DFT results

We ran r²SCAN+U fit to orders, Monte Carlo on LaFe3O6 (lanthanum iron oxide) in No. 12 (transition: Néel) and found that its Néel point from a spin-model fit to magnetic orders is 27 K.